Calculated properties

Zr4FeCoP2 (Pm) by r2SCAN => EFG Vzz (Fe) 4.56 ×10²¹ V/m², asymmetry parameter of the electric field gradient at Fe 0.17, EFG Vzz (Co) 1.41 ×10²¹ V/m², asymmetry parameter of the electric field gradient at Co 0.91, absolute value of eQV_zz/h at the cobalt nucleus 14.3 MHz, highest nuclear quadrupole resonance frequency of cobalt 2.80 MHz
BaCuSi2P3 (P21/m) by r2SCAN => EFG Vzz (Ba) -3.08 ×10²¹ V/m², asymmetry parameter of the electric field gradient at Ba 0.02, absolute value of eQV_zz/h at the barium nucleus 17.6 MHz, highest nuclear quadrupole resonance frequency of barium 8.80 MHz, EFG Vzz (Cu) 9.15 ×10²¹ V/m², asymmetry parameter of the electric field gradient at Cu 0.11
La3Ti4O12 (Amm2) by r2SCAN+U => EFG Vzz (Ti) 1.47 ×10²¹ V/m², asymmetry parameter of the electric field gradient at Ti 0.76, absolute value of eQV_zz/h at the titanium nucleus 8.77 MHz, highest nuclear quadrupole resonance frequency of titanium 1.76 MHz
SrAu4Al (Cmcm) by r2SCAN => EFG Vzz (Sr) -2.69 ×10²¹ V/m², asymmetry parameter of the electric field gradient at Sr 0.61, absolute value of eQV_zz/h at the strontium nucleus 19.8 MHz, highest nuclear quadrupole resonance frequency of strontium 3.20 MHz, EFG Vzz (Al) 1.97 ×10²¹ V/m², asymmetry parameter of the electric field gradient at Al 0.92
YVO4 (P4/nbm) by r2SCAN => EFG Vzz (Y) 5.77 ×10²¹ V/m², asymmetry parameter of the electric field gradient at Y 0.00, EFG Vzz (V) -7.77 ×10²¹ V/m², asymmetry parameter of the electric field gradient at V 0.00, absolute value of eQV_zz/h at the vanadium nucleus 9.76 MHz, highest nuclear quadrupole resonance frequency of vanadium 2.09 MHz
Y2W2O9 (Pbcn) by r2SCAN => EFG Vzz (Y) 10.2 ×10²¹ V/m², asymmetry parameter of the electric field gradient at Y 0.17, EFG Vzz (W) -38.4 ×10²¹ V/m², asymmetry parameter of the electric field gradient at W 0.46
BaPd4Zn8 (I4/mmm) by r2SCAN => EFG Vzz (Ba) 5.98 ×10²¹ V/m², asymmetry parameter of the electric field gradient at Ba 0.00, absolute value of eQV_zz/h at the barium nucleus 34.1 MHz, highest nuclear quadrupole resonance frequency of barium 17.1 MHz, EFG Vzz (Pd) -8.72 ×10²¹ V/m², asymmetry parameter of the electric field gradient at Pd 0.69
K3CaF6 (P21/c) by r2SCAN => EFG Vzz (Ca) -2.17 ×10²¹ V/m², asymmetry parameter of the electric field gradient at Ca 0.98, absolute value of eQV_zz/h at the calcium nucleus 2.14 MHz, highest nuclear quadrupole resonance frequency of calcium 0.411 MHz
Fe2Ni5Rh (Pbam) by r2SCAN => EFG Vzz (Fe) 1.43 ×10²¹ V/m², asymmetry parameter of the electric field gradient at Fe 0.04, EFG Vzz (Rh) -1.44 ×10²¹ V/m², asymmetry parameter of the electric field gradient at Rh 0.86
Rb3W2Cl9 (P63/mmc) by r2SCAN+U+rVV10 => EFG Vzz (W) -1.51 ×10²¹ V/m², asymmetry parameter of the electric field gradient at W 0.04
BaSc2Bi2S (P4/mmm) by r2SCAN+rVV10 => EFG Vzz (Ba) -0.84 ×10²¹ V/m², asymmetry parameter of the electric field gradient at Ba 0.00, absolute value of eQV_zz/h at the barium nucleus 4.80 MHz, highest nuclear quadrupole resonance frequency of barium 2.40 MHz, EFG Vzz (Sc) 5.19 ×10²¹ V/m², asymmetry parameter of the electric field gradient at Sc 0.94
CaAg4Zn (Pmma) by r2SCAN => EFG Vzz (Ca) 0.44 ×10²¹ V/m², asymmetry parameter of the electric field gradient at Ca 0.87, absolute value of eQV_zz/h at the calcium nucleus 0.437 MHz, highest nuclear quadrupole resonance frequency of calcium 0.086 MHz, EFG Vzz (Zn) 3.17 ×10²¹ V/m², asymmetry parameter of the electric field gradient at Zn 0.74
YRuPd2Ga4 (R-3m) by r2SCAN => EFG Vzz (Y) 3.26 ×10²¹ V/m², asymmetry parameter of the electric field gradient at Y 0.00, EFG Vzz (Ru) -0.63 ×10²¹ V/m², asymmetry parameter of the electric field gradient at Ru 0.00, absolute value of eQV_zz/h at the ruthenium nucleus 7.04 MHz, highest nuclear quadrupole resonance frequency of ruthenium 2.11 MHz
Ba3Ni7Al2 (R-3m) by r2SCAN => EFG Vzz (Al) -1.19 ×10²¹ V/m², asymmetry parameter of the electric field gradient at Al 0.00, absolute value of eQV_zz/h at the aluminum nucleus 4.22 MHz, highest nuclear quadrupole resonance frequency of aluminum 1.27 MHz
V(PO4)(OH) (P-1) by r2SCAN+U => EFG Vzz (H) 3.63 ×10²¹ V/m², asymmetry parameter of the electric field gradient at H 0.11, absolute value of eQV_zz/h at the hydrogen nucleus 0.251 MHz, highest nuclear quadrupole resonance frequency of hydrogen 0.195 MHz, EFG Vzz (P) -0.95 ×10²¹ V/m², asymmetry parameter of the electric field gradient at P 0.61
K3TlMn2Br9 (P-3m1) by r2SCAN+U+rVV10 => EFG Vzz (Tl) -4.58 ×10²¹ V/m², asymmetry parameter of the electric field gradient at Tl 0.00, EFG Vzz (Mn) 0.14 ×10²¹ V/m², asymmetry parameter of the electric field gradient at Mn 0.00, absolute value of eQV_zz/h at the manganese nucleus 1.13 MHz, highest nuclear quadrupole resonance frequency of manganese 0.340 MHz
Sr5(PO4)3Cl (P63/m) by r2SCAN => EFG Vzz (P) 0.53 ×10²¹ V/m², asymmetry parameter of the electric field gradient at P 0.11, EFG Vzz (Cl) 3.06 ×10²¹ V/m², asymmetry parameter of the electric field gradient at Cl 0.00, absolute value of eQV_zz/h at the chlorine nucleus 6.05 MHz, highest nuclear quadrupole resonance frequency of chlorine 3.03 MHz
ZrNiAl2 (Cmcm) by r2SCAN => EFG Vzz (Zr) -5.50 ×10²¹ V/m², asymmetry parameter of the electric field gradient at Zr 0.45, absolute value of eQV_zz/h at the zirconium nucleus 23.4 MHz, highest nuclear quadrupole resonance frequency of zirconium 6.78 MHz, EFG Vzz (Ni) 4.04 ×10²¹ V/m², asymmetry parameter of the electric field gradient at Ni 0.29
Sc2HfRu3Ge3 (Amm2) by r2SCAN => EFG Vzz (Sc) -1.17 ×10²¹ V/m², asymmetry parameter of the electric field gradient at Sc 0.53, absolute value of eQV_zz/h at the scandium nucleus 6.22 MHz, highest nuclear quadrupole resonance frequency of scandium 1.29 MHz, EFG Vzz (Hf) -6.61 ×10²¹ V/m², asymmetry parameter of the electric field gradient at Hf 0.37
Ni8In2As (P4/mmm) by r2SCAN => EFG Vzz (In) -1.06 ×10²¹ V/m², asymmetry parameter of the electric field gradient at In 0.00, absolute value of eQV_zz/h at the indium nucleus 19.7 MHz, highest nuclear quadrupole resonance frequency of indium 3.28 MHz, EFG Vzz (As) 3.50 ×10²¹ V/m², asymmetry parameter of the electric field gradient at As 0.00
Na2MgPaS4 (P2/m) by r2SCAN => EFG Vzz (Mg) 0.37 ×10²¹ V/m², asymmetry parameter of the electric field gradient at Mg 0.48, absolute value of eQV_zz/h at the magnesium nucleus 1.80 MHz, highest nuclear quadrupole resonance frequency of magnesium 0.518 MHz
CoSbSe (P213) by r2SCAN => EFG Vzz (Co) -2.94 ×10²¹ V/m², asymmetry parameter of the electric field gradient at Co 0.00, absolute value of eQV_zz/h at the cobalt nucleus 29.8 MHz, highest nuclear quadrupole resonance frequency of cobalt 6.39 MHz, EFG Vzz (Sb) 38.9 ×10²¹ V/m², asymmetry parameter of the electric field gradient at Sb 0.00
BiGaSe3 (P21/m) by r2SCAN+rVV10 => EFG Vzz (Bi) 11.6 ×10²¹ V/m², asymmetry parameter of the electric field gradient at Bi 0.07, absolute value of eQV_zz/h at the bismuth nucleus 119 MHz, highest nuclear quadrupole resonance frequency of bismuth 19.7 MHz, EFG Vzz (Ga) -5.77 ×10²¹ V/m², asymmetry parameter of the electric field gradient at Ga 0.31
RhSF (P21/c) by r2SCAN => EFG Vzz (Rh) -2.88 ×10²¹ V/m², asymmetry parameter of the electric field gradient at Rh 0.92, EFG Vzz (S) -12.1 ×10²¹ V/m², asymmetry parameter of the electric field gradient at S 0.25, absolute value of eQV_zz/h at the sulfur nucleus 20.4 MHz, highest nuclear quadrupole resonance frequency of sulfur 10.3 MHz